- PbSnAs2 (space group P-6m2): rSCAN mean Fermi velocity 7.430 10⁵ m/s
- Pt3Ag (space group Cmmm), -0.5% uniaxial strain along [001]: PBEsol (remark: doubtful) mean Fermi velocity 4.615 10⁵ m/s
- NiW2 (space group Fm-3m): RPBE (remark: doubtful) mean Fermi velocity 3.422 10⁵ m/s
- NiSc (space group Pm-3m), +3% biaxial strain in (001), no Poisson relaxation: r2SCAN mean Fermi velocity 6.222 10⁵ m/s, energy relative to the unstrained cell 20.83 meV/atom, mean in-plane stress, positive in tension 6.899 GPa
- GaAlNAs (space group Pmm2), +1.5% [100] uniaxial strain, lateral dimensions fixed: LDA mean Fermi velocity 3.774 10⁵ m/s, energy relative to the unstrained cell 1.640 meV/atom, uniaxial stress, positive in tension 2.241 GPa
- FeIr2Ni (space group P-6m2), constrained to the FeCo2Ni lattice: PBEsol mean Fermi velocity 3.612 10⁵ m/s, Drude plasma energy (mean over directions) 7.301 eV, Drude plasma energy (in the basal plane) 7.640 eV, Drude plasma energy (along c) 6.569 eV, resistivity times mean free path, ρλ (mean over directions) 4.726 10⁻¹⁶ Ω m², resistivity times mean free path, ρλ (in the basal plane) 4.655 10⁻¹⁶ Ω m²
- ZrBr (space group R-3m): LDA mean Fermi velocity 1.968 10⁵ m/s
- CuSnO2 (space group P4mm), ε_biax = -1% in the (001) plane: rev-vdW-DF2 mean Fermi velocity 4.378 10⁵ m/s, energy relative to the unstrained cell 2.181 meV/atom, mean in-plane stress, positive in tension -2.098 GPa